{"compound": "OH-terminated bixbyite In2O3(111) with a bridging OH density of 3.4 nm⁻²", "system": "surface In atom (bonded to 5 O; 1.5 Å below the adsorbate-free surface's top heavy atom) beside the adsorbed product of the step O-H* + GaEt3 → O-GaEt2* + C2H6, adsorbate coverage of 0.56 per nm²", "method": "PBEsol ΔSCF on r2SCAN+rVV10 geometries", "remark": "its lab check passed, but had no case like this; its calibration, in a metal, may not carry over; the product may have lower forms", "In 3d5/2 binding energy (referenced to the vacuum level of the adsorbate-free surface, calibrated to one measured line) [eV]": 448.67}